* orthorhombic Ti<sub>6</sub>MoCo<sub>5</sub>(010) surface [Cmmm], 12.5 Å thick film: DFT-HSE06 (remark: doubtful: it includes the strain energy of another functional's geometry) surface energy 2.0 J/m²